{"formula": "half-Heusler ZrPtSn", "case": "(110) face, 6.8 Å film", "xc": "r²SCAN+D3(BJ)", "remark": "doubtful: it includes the strain energy of another functional's geometry", "surface formation energy [J m-2]": 2.2}
{"formula": "L12 Pd₃Fe", "case": "(111) face, 8.8 Å film", "xc": "MEAM (force field)", "surface formation energy [J m-2]": 1.8}
{"formula": "delafossite CuInO2", "sg": "R-3m", "case": "(11-20) surface, 5.0 Å film", "xc": "revPBE", "remark": "doubtful: it includes the strain energy of another functional's geometry", "surface formation energy [J m-2]": 0.9}
{"formula": "orthorhombic BaCl2", "sg": "Pnma", "case": "(010) surface, 9.4 Å film", "xc": "PET-MAD-S 1.6 (machine-learned potential)", "surface formation energy [J m-2]": 0.3}
{"formula": "rock salt scandium phosphide", "sg": "Fm3̄m", "case": "(001) face, 15.9 Å film", "xc": "r²SCAN", "remark": "doubtful: it includes the strain energy of another functional's geometry", "surface formation energy [J m-2]": 0.8}
{"formula": "trigonal Zn₂AsI", "sg": "P3m1", "case": "(112̄0) face, 4.2 Å film", "xc": "PBEsol", "surface formation energy [J m-2]": 0.2}
{"formula": "tetragonal TaNbWC₃", "sg": "I4mm", "case": "(110) face, 8.8 Å film", "xc": "LDA", "surface formation energy [J m-2]": 1.8}
{"formula": "tetragonal yttrium tetraboride", "sg": "P4/mbm", "case": "(100) face, 14.2 Å film", "xc": "PBE", "surface formation energy [J m-2]": 2.5}
{"formula": "monoclinic ZrO2", "sg": "P21/c", "case": "(001) surface, 7.8 Å film", "xc": "PBEsol", "surface formation energy [J m-2]": 1.5, "measured": "ZrO2 (monoclinic, P21/c): mean surface energy = 2.9 J/m² (surface enthalpy, hydrated surface, averaged over facets, calorimetry on nanoparticles)"}
{"formula": "WMo2", "sg": "P-3m1", "case": "(11-20) surface, 9.0 Å film", "xc": "PET-OMAD-S (machine-learned potential)", "surface formation energy [J m-2]": 3.2}
{"formula": "tetragonal NbRu₂Al", "sg": "P4/mmm", "case": "(110) face, 8.8 Å film", "xc": "PBE", "surface formation energy [J m-2]": 2.2}
{"formula": "L10 AuAg", "sg": "P4/mmm", "case": "(110) surface, 8.2 Å film", "xc": "PBE", "surface formation energy [J m-2]": 0.9}
{"formula": "monoclinic GaAl₃PAs₃", "sg": "Cm", "case": "(010) face, 4.0 Å film", "xc": "SCAN", "remark": "doubtful: it includes the strain energy of another functional's geometry", "surface formation energy [J m-2]": 0.7}
{"formula": "orthorhombic TiGeO₄", "sg": "Cmmm", "case": "(010) face, 13.0 Å film", "xc": "BLYP", "remark": "doubtful: it includes the strain energy of another functional's geometry", "surface formation energy [J m-2]": 0.6}
{"formula": "Ti5NbN6", "sg": "C2/m", "case": "(100) surface, 19.1 Å film", "xc": "MACE-MPA-0 (machine-learned potential)", "surface formation energy [J m-2]": 1.2}
{"formula": "monoclinic zinc germanium nitride", "sg": "P2₁/c", "case": "(010) face, 9.6 Å film", "xc": "PET-OMat-S (machine-learned potential)", "surface formation energy [J m-2]": 1.2}
{"formula": "rhombohedral SnCdTe₂", "sg": "R3̄m", "case": "(112̄0) face, 6.7 Å film", "xc": "PBE", "surface formation energy [J m-2]": 0.3}
{"formula": "InGa", "sg": "Pm-3m", "case": "(110) surface, 10.0 Å film", "xc": "LDA", "remark": "doubtful: it includes the strain energy of another functional's geometry", "surface formation energy [J m-2]": 0.5}
{"formula": "tetragonal WIrO₄", "sg": "P4̄2₁m", "case": "(100) face, 6.9 Å film", "xc": "LDA", "remark": "doubtful: it includes the strain energy of another functional's geometry", "surface formation energy [J m-2]": 1.7}
{"formula": "MnFe6", "sg": "C2/m", "case": "(100) surface, 13.1 Å film", "xc": "PBEsol", "surface formation energy [J m-2]": 3.1}
{"formula": "monoclinic ordered TiSi₀.₅Ge₀.₅", "sg": "C2/m", "case": "(010) face, 3.7 Å film", "xc": "r²SCAN", "remark": "doubtful: it includes the strain energy of another functional's geometry", "surface formation energy [J m-2]": 1.7}
{"formula": "ZrHfO4", "sg": "I-4m2", "case": "(100) surface, 6.0 Å film", "xc": "PBE", "surface formation energy [J m-2]": 0.9}
{"formula": "orthorhombic ScNbB₂", "sg": "Pmn2₁", "case": "(100) face, 4.7 Å film", "xc": "r²SCAN", "surface formation energy [J m-2]": 2.5}
{"formula": "rutile hafnia", "case": "(001) face, 8.0 Å film", "xc": "PBEsol", "surface formation energy [J m-2]": 2.2}
{"formula": "hexagonal molybdenum phosphide", "case": "(112̄0) face, 4.8 Å film", "xc": "PET-OMAD-S (machine-learned potential)", "surface formation energy [J m-2]": 2.5}
{"formula": "monoclinic aluminium phosphate", "sg": "P2₁", "case": "(001) face, 9.0 Å film", "xc": "PBE+D3(BJ)", "remark": "doubtful: it includes the strain energy of another functional's geometry", "surface formation energy [J m-2]": 1.0}
{"formula": "B33 HfNi", "sg": "Cmcm", "case": "(001) face, 4.1 Å film", "xc": "PBE", "surface formation energy [J m-2]": 1.9}
{"formula": "monoclinic In₃Ga₃Sb₂As₄", "sg": "Cm", "case": "(010) face, 12.8 Å film", "xc": "r²SCAN", "surface formation energy [J m-2]": 0.6}
{"formula": "monoclinic ordered Mg₀.₆Zn₀.₄O", "sg": "C2/m", "case": "(100) face, 12.9 Å film", "xc": "PBEsol", "surface formation energy [J m-2]": 2.7}
{"formula": "tetragonal lanthanum copper oxysulfide", "sg": "P4/nmm", "case": "(100) face, 6.0 Å film", "xc": "PBEsol+U+D3", "remark": "doubtful: it includes the strain energy of another functional's geometry", "surface formation energy [J m-2]": 1.4}
{"formula": "Cu3Se2", "sg": "P-421m", "case": "(100) surface, 12.5 Å film", "xc": "PBEsol", "surface formation energy [J m-2]": 1.1}
{"formula": "wurtzite cadmium telluride", "case": "(101̄0) face, 16.2 Å film", "xc": "SevenNet-l3i5 (machine-learned potential)", "surface formation energy [J m-2]": 0.2}